(1 0 0)-oriented MnPt<sub>3</sub>O<sub>6</sub> surface [#65], terminated by a half layer of Pt over 2 O, from the bulk band edges / HSE06 hybrid DFT / ionization potential 5.88 eV
(0 1 1)-oriented ZnSnAsP surface [#24], terminated by a half layer of As over Zn, from the bulk band edges / r2SCAN meta-GGA / ionization potential 4.68 eV
(1 0 1)-oriented In<sub>2</sub>TeSe<sub>4</sub> surface [#87], terminated by Se over In, from the bulk band edges / HSE06 hybrid DFT / ionization potential 6.17 eV
(1 1 0)-oriented CaGa<sub>4</sub>O<sub>7</sub> surface [#15], terminated by O over Ga and O, from the bulk band edges / HSE06 hybrid DFT / ionization potential 7.68 eV
(0 1 1)-oriented AgNb<sub>3</sub>O<sub>8</sub> surface [#72], terminated by O over O, from the bulk band edges / HSE06 hybrid DFT / ionization potential 8.37 eV
rhombohedral CsGeCl3 [R3m], (11-20) surface, ending in Cl over CsGeCl, from the bulk band edges / HSE06 hybrid DFT / ionization potential 5.34 eV
(1 0 0)-oriented Nb<sub>2</sub>VO<sub>6</sub> surface [#136], terminated by 3 O over Nb<sub>2</sub>V, from the bulk band edges / r2SCAN meta-GGA / ionization potential 5.22 eV
(1 1 0)-oriented SrCaMo<sub>2</sub>O<sub>8</sub> surface [#119], terminated by 2 O over SrMo, from the bulk band edges / HSE06 hybrid DFT / ionization potential 8.58 eV
(1 1 0)-oriented La<sub>3</sub>NbO<sub>7</sub> surface [#20], terminated by O over 2 O, from the bulk band edges / r2SCAN meta-GGA / ionization potential 5.85 eV
(1 0 -1)-oriented LiBrO<sub>4</sub>·H<sub>2</sub>O surface [#15], terminated by O over BrO<sub>2</sub>H, from the bulk band edges / HSE06 hybrid DFT / ionization potential 9.89 eV
(11-20)-oriented LaCuZnP<sub>2</sub> surface [#156], terminated by LaCuZnP<sub>2</sub> over LaCuZnP<sub>2</sub>, from the bulk band edges / HSE06 hybrid DFT / ionization potential 3.85 eV
(0 1 1)-oriented BeSiAsP surface [#24], terminated by a half layer of As over Be, from the bulk band edges / r2SCAN meta-GGA / ionization potential 4.99 eV
(1 1 0)-oriented AgInTeS surface [#9], terminated by Ag over Te, from the bulk band edges / r²SCAN+rVV10 / ionization potential 5.45 eV
(1 0 1)-oriented SrCuTeF surface [#129], terminated by Te over CuF, from the bulk band edges / r2SCAN meta-GGA / ionization potential 4.34 eV
(1 1 0)-oriented ordered In<sub>0.5</sub>Ga<sub>0.5</sub>N surface [#26], terminated by InGaN<sub>2</sub> over InGaN<sub>2</sub>, from the bulk band edges / r2SCAN meta-GGA / ionization potential 5.39 eV
(0 1 0)-oriented BiCuPdS<sub>3</sub> surface [#19], terminated by BiCuPdS<sub>3</sub> over BiCuPdS<sub>3</sub>, pattern: 1 of 2 that end so, from the bulk band edges / HSE06 hybrid DFT / ionization potential 5.81 eV
MnGe2F6 [P21/c], (10-1) surface, ending in F over F and F, from the bulk band edges / HSE06 hybrid DFT / ionization potential 6.98 eV
(10-11)-oriented SmH<sub>3</sub> surface [#165], terminated by 2 H over H and Sm, from the bulk band edges / r2SCAN meta-GGA (remark: 4f levels left out) / ionization potential 4.16 eV
(11-20)-oriented phase II CsNO<sub>3</sub> surface, terminated by O (out of 3 O) over O, CsN (out of Cs<sub>3</sub>N<sub>3</sub>O<sub>2</sub>), a half layer of O and 2 O, from the bulk band edges / r2SCAN meta-GGA / ionization potential 6.12 eV
(1 0 0)-oriented La<sub>4</sub>As<sub>2</sub>O<sub>3</sub>S<sub>6</sub> surface [#45], terminated by As (out of AsS) over S, S, S (out of AsS) and La, from the bulk band edges / r2SCAN meta-GGA / ionization potential 5.13 eV
rhombohedral CsGeBr3 [R3m], (11-20) surface, ending in Br over CsGeBr, from the bulk band edges / HSE06 hybrid DFT / ionization potential 5.13 eV
Sr2Zn2As3 [C2/m], (111) surface, ending in Sr over Zn, from the bulk band edges / r2SCAN meta-GGA / ionization potential 2.87 eV
ZnPdPt2O6 [Cmmm], (010) surface, ending in half a plane of ZnPd over 2 O, from the bulk band edges / r2SCAN meta-GGA / ionization potential 3.79 eV
KSi2P3 [C2/c], (11-1) surface, ending in Si over 2 P and 2 P, from the bulk band edges / r2SCAN meta-GGA / ionization potential 5.05 eV
RbLiMoO4 [Cc], (31-1) surface, ending in O over O, from the bulk band edges / HSE06 hybrid DFT / ionization potential 8.25 eV
(1 0 2)-oriented ZnTiN<sub>2</sub> surface [#122], terminated by ZnTiN<sub>2</sub> over ZnTiN<sub>2</sub>, from the bulk band edges / HSE06 hybrid DFT / ionization potential 5.24 eV
(0 0 1)-oriented BaZnS<sub>2</sub> surface [#62], terminated by S over Ba, from the bulk band edges / HSE06 hybrid DFT / ionization potential 5.88 eV
(1 0 0)-oriented Cs<sub>2</sub>KFeF<sub>6</sub> double perovskite surface, terminated by KFeF<sub>4</sub> over F, from the bulk band edges / HSE06 hybrid DFT / ionization potential 7.95 eV
(1 1 0)-oriented LiPN<sub>2</sub> surface [#122], terminated by N over LiP, from the bulk band edges / r2SCAN meta-GGA / ionization potential 6.82 eV
(11-20)-oriented Eu(ClO<sub>4</sub>)<sub>3</sub> surface [#176], terminated by O over 2 O, a half layer of Cl<sub>2</sub>O<sub>2</sub>, 2 O, Cl, 2 O and Cl, from the bulk band edges / HSE06 hybrid DFT / ionization potential 10.57 eV
(1 1 0)-oriented chalcopyrite CuFeS<sub>2</sub> surface, terminated by CuFeS<sub>2</sub> over CuFeS<sub>2</sub>, from the bulk band edges / HSE06 hybrid DFT / ionization potential 6.69 eV
Ba2FeTaO6 [Fm-3m], (100) surface, ending in Ba2O2 over FeTaO4, from the bulk band edges / r²SCAN+U / ionization potential 3.57 eV